Ag1 In3 Te5 (C222) by r2SCAN → net magnetic moment 0.00 μB/atom
Co2 F5 (C2/c) by r2SCAN+U → net magnetic moment 0.00 μB/atom